Crystal	Symmetry	Theory	Density of states within about 0.4 eV of the Fermi level [states/eV per atom]
Ca1 Cu3	R-3m	SCAN+rVV10	0.383
Al3 Ni1 Pt1	P21/m	r²SCAN	0.214